Computed values

We ran a collision-limit estimate on ωB97M(2)//PBE0-D3(BJ) with Lindemann falloff on the gas-phase reaction Al(C2H5)2(dmap) → Al(C2H5)2 + dmap (dmap: 1-dimethylamino-2-propoxide) (remark: not checked against measurements) and found that its upper-limit log10 k (k in s⁻¹) at 300 °C with 100 Pa of N2 as bath gas is -31.4.
When interstitial Pt in wurtzite GaN [P63mc] (in the lowest form on its migration path) is calculated with r²SCAN (remark: not checked against measurements), the relaxation volume in charge state 0 is 22.8 Å3.
When C in an interstitial position in TaSi2 [P6222] is calculated with r²SCAN (remark: not checked against measurements), the formation energy relative to the most stable C site in the extreme Ta-rich limit, where a native defect has zero formation energy is 1.09 eV, the formation energy relative to the most stable C site in the extreme Si-rich limit, where a native defect has zero formation energy is 0.94 eV and the formation energy above that of the most favorable C site, for chemical potentials at the middle of their allowed range is 0.05 eV.
When Ag in an interstitial position in ZrO2 [Pca21] is calculated with r²SCAN (remark: the spin is unsure; a lower state may be missing), the number of unpaired electrons per defect of charge +3 is 0.0, the number of unpaired electrons per defect of charge +2 is 1, the number of unpaired electrons per defect of charge +1 is 0.0, the number of unpaired electrons per defect of charge -1 is 0.0 and the local magnetic moment on the Ag atom in charge state +2, within its PAW sphere is 0.35 μ_B.